DFT results

Calculations on YCoF₆ (R3̄) with HSE06 yield a net moment of 0.50 μB/atom.

Calculations on C₄H₂₄Cl₂N₈NiO₈Se₄ (P1̄) with rVV10 yield a net moment of 0.04 μB/atom.

Calculations on Mn5Ga2Ge (I-4m2) with r²SCAN (remark: not the ground state) yield a net moment of 0.00 μB/atom.

Calculations on Cu₂MnCl₄ (I4̄) with PBEsol yield a net moment of 0.71 μB/atom.

Calculations on LuFeNO (P4/mmm) (spins parallel) with HSE06 yield a net moment of 1.00 μB/atom.

Calculations on RbBiV₂O₆ (I4̄2m) with PBEsol yield a net moment of 0.07 μB/atom.

Calculations on Ba3RuO6 (C2/m) with r²SCAN yield a net moment of 0.20 μB/atom.

Calculations on Cr2TaNbC4 (Imma) (Imma order with 46% unlike pairs) with HISS yield a net moment of 0.65 μB/atom.

With HSE06, we obtain for BaFeSeO₆ (P312) a net moment of 0.22 μB/atom.

With SCAN+rVV10, we obtain for Co3Pt2Al3 (R-3m) (on the lattice of Co3Pt2Ni3) a net moment of 0.64 μB/atom.

With r²SCAN+rVV10, we obtain for SnReMoS₆ (P3m1) a net moment of 0.09 μB/atom.

With vdW-DF-cx, we obtain for FeZnPb₂O₆ (R3) (+1.5% uniaxial strain along [0001]) a net moment of 0.41 μB/atom.